Calculated properties

ordered Ag3Ga0.5Al0.5 (space group R-3) / r2SCAN / interband ε2 (3 eV): 6.9 / interband ε2 (5 eV): 4.0
TbCuIn (space group P-62m) / r2SCAN / interband ε2 (3 eV): 13 / interband ε2 (5 eV): 6.6
Cu3Al (space group I4/mmm) / r2SCAN / interband ε2 (0.5 eV): 29 / interband ε2 (0.75 eV): 9.6 / interband ε2 (1 eV): 13 / interband ε2 (1.25 eV): 7.3 / interband ε2 (1.5 eV): 4.3 / interband ε2 (2 eV): 1.8
GdCu2Zn3 (space group P6/mmm) / r2SCAN / interband ε2 (3 eV): 7.3 / interband ε2 (5 eV): 7.8
PdCu6Au (space group P-6m2) / r2SCAN / interband ε2 (0.5 eV): 51 / interband ε2 (0.75 eV): 66 / interband ε2 (1 eV): 21 / interband ε2 (1.25 eV): 14 / interband ε2 (1.5 eV): 13 / interband ε2 (2 eV): 13
Hf2MnIr (space group P4/mmm) / r2SCAN / interband ε2 (3 eV): 22 / interband ε2 (5 eV): 11
Sc2GaS4 (space group Fd-3m) / r2SCAN / interband ε2 (0.5 eV): 10 / interband ε2 (0.75 eV): 3.4 / interband ε2 (1 eV): 6.2 / interband ε2 (1.25 eV): 5.8 / interband ε2 (1.5 eV): 1.5 / interband ε2 (2 eV): 0.81
YZrNi4 (space group F-43m) / r2SCAN / interband ε2 (3 eV): 17 / interband ε2 (5 eV): 7.3
La2PdPt4As3 (space group P-4m2) / r2SCAN / interband ε2 (0.5 eV): 45 / interband ε2 (0.75 eV): 27 / interband ε2 (1 eV): 19 / interband ε2 (1.25 eV): 15 / interband ε2 (1.5 eV): 19 / interband ε2 (2 eV): 17
Hf2ZrIr2CuAl3 (space group Amm2) / r2SCAN / interband ε2 (0.5 eV): 13 / interband ε2 (0.75 eV): 25 / interband ε2 (1 eV): 41 / interband ε2 (1.25 eV): 39 / interband ε2 (1.5 eV): 37 / interband ε2 (2 eV): 23
RhIr (space group C2/m) / r2SCAN / interband ε2 (3 eV): 25 / interband ε2 (5 eV): 6.2
Ni8Ga2Sb (space group C2/m) / r2SCAN / interband ε2 (0.5 eV): 72 / interband ε2 (0.75 eV): 48 / interband ε2 (1 eV): 35 / interband ε2 (1.25 eV): 27 / interband ε2 (1.5 eV): 23 / interband ε2 (2 eV): 15